| crystal | symmetry | system | theory | remark | result |
|---|---|---|---|---|---|
| Co₂PdSi₆ | P3̄m1 | - | PET-OMat-S (machine-learned potential) | - | minimum optical phonon frequency ω_min at the Γ point (imaginary modes negative) 74.55 cm^-1 |
| NiPtAg₆Cu₈ | Pm | (010) plane strained biaxially by -2.4% | PET-OMAD-S (machine-learned potential) | - | energy relative to the unstrained structure 11.29 meV/atom; avg. in-plane stress (+ = tension) -5.500 GPa |
| Sn₃ZnO₄ | Pmm2 | (001) plane strained biaxially by -1.5% | PBE+D3(BJ) | - | unit-cell parameter a 3.760 Å; unit-cell edge length b 7.656 Å; unit cell dimension c 4.710 Å; ρ 5.946 g/cc; avg. NN distance rNN 2.114 Å; min. O–1NN distance 1.985 Å |
| RuNbO4 | I-4m2 | - | RPBE | - | electronic DOS in a window of about ±0.2 eV centered on the Fermi energy 0.511 states/eV per atom |
| SbSe₃ | P4/mmm | - | PBE+D3(BJ) | without LO-TO splitting | highest Γ-point phonon frequency 123 cm^-1 |
| HfSnS₄ | - | two-dimensional (2D) nanosheet | HSE06 | - | conduction band minimum below the vacuum level 6.05 eV |
| ZnSnS3 | P3m1 | started as P3m1 | revPBE+D3 | - | effective mass of electrons 0.42 m₀ |
| Y₃ScCu₄ | Im3̄m | +3% (001) biaxial strain, out-of-plane dimension fixed | PBE | - | electronic DOS in a window of about ±0.2 eV centered on the Fermi energy 0.691 states/eV per atom; energy relative to the unstrained structure 17.72 meV/atom; avg. in-plane stress (+ = tension) 4.455 GPa |
| Ag₂AuAl | P3m1 | 2.5 GPa | PBEsol | - | cell volume per atom 16.1 Å³/atom |
| Ag₃Cu₃Sn₂ | Pm | applied [010]–[100] shear of +4.5% | SevenNet-0 (machine-learned potential) | - | energy relative to the unstrained structure 1.563 meV/atom; tangential stress 0.662 GPa |
| TaMo₃S₅Se₃ | Pm | +0.75% [001] uniaxial strain | PBE+D3(BJ) | - | cell volume per atom 18.6 Å³/atom |
| Mo₃P | I4̄2m | -1.5% [001] uniaxial strain | r2SCAN+D3(BJ)-ATM | doubtful: it includes the strain energy of another functional's geometry | energy relative to the unstrained structure 4.107 meV/atom |